Calculated properties

Crystal; Space group; Case; Method; Remark; Energy relative to the C222 order with 67% unlike pairs [meV/atom]
SnSi₂O₆; #21; P2 order with 67% unlike pairs; r²SCAN; doubtful: a label or description may not fit the structure that was computed; 17.71